{"compound": "KBiHf2O6", "space_group": "Fm-3m", "method": "GGA-PBEsol", "ΔHf [eV atom⁻¹]": -2.60}